First-principles data

- HfTiPd2Ge4 [No. 99]: HSE06 calculated band gap 0.00 eV